Computed values

At the vdW-DF-C09 level, D88 Si3Zr5 shows a D(E) averaged from about 0.4 eV below to about 0.4 eV above E_F of 0.532 states/eV per atom.
According to GGA-PBE, NbWO4 (Pmn21) (+1.2% biaxial strain in the (001) plane) has a D(E) averaged from about 0.4 eV below to about 0.4 eV above E_F of 0.446 states/eV per atom, an elastic strain energy of 2.956 meV/atom and an average in-plane stress (tensile positive) of 3.538 GPa.
At the DFT-LDA level, ordered Mg0.5Hg0.5Te (Imma) shows a D(E) averaged from about 0.4 eV below to about 0.4 eV above E_F of 0.355 states/eV per atom.
At the r²SCAN level, Co4IrSi10 (C2/m) shows a D(E) averaged from about 0.4 eV below to about 0.4 eV above E_F of 0.313 states/eV per atom.
According to LDA (VWN), CCr2N (P4/mmm) has a D(E) averaged from about 0.4 eV below to about 0.4 eV above E_F of 0.939 states/eV per atom and a largest local spin magnetic moment μ_spin of 1.713 Bohr magnetons.
At the GGA-PBEsol level, ordered TiSi0.625Ge0.375 (P2/m) (uniaxial strain ε = +1% along [001]) shows a D(E) averaged from about 0.4 eV below to about 0.4 eV above E_F of 0.575 states/eV per atom, an elastic strain energy of 0.592 meV/atom and a uniaxial stress σ (positive in tension) of 1.523 GPa.
According to GGA-PBEsol, MnFePtNi9 (Amm2) has a D(E) averaged from about 0.4 eV below to about 0.4 eV above E_F of 1.167 states/eV per atom, a spin polarisation near the Fermi level of -33.97 % and a largest local spin magnetic moment μ_spin of 3.198 Bohr magnetons.
According to GGA-PBE, N8Nb4Ta3Zr (P3m1) has a D(E) averaged from about 0.4 eV below to about 0.4 eV above E_F of 0.238 states/eV per atom.